Computed values

1. Ba₃O₈ (P-1, no. 2): r2SCAN+rVV10 density 4.95 g/cm³, cohesive energy 4.42 eV/atom
2. (113) Bi₂CuNd surface (P4/nmm, no. 129): r2SCAN+rVV10 work function 3.93 eV